Formula & Symmetry & Case & Functional & Remark & Result \\
\hline
Mg$_4$Pd$_9$AuP$_4$ & #8 & close pair & HSEsol & doubtful: it includes the strain energy of another functional's geometry & interaction energy of the pair (negative for attraction) 0.785 eV \\
Pb$_3$Sn$_3$S$_4$Se$_2$ & #2 & - & r2SCAN meta-GGA & - & lattice constant a 4.215 Å; lattice constant b 8.444 Å; lattice constant c 9.438 Å \\
PdNi$_5$ & #164 & - & HSE06 hybrid DFT & - & computed band gap 0.00 eV \\
CsH$_2$I & #59 & - & OFR2 & - & computed smallest direct gap 4.614 eV \\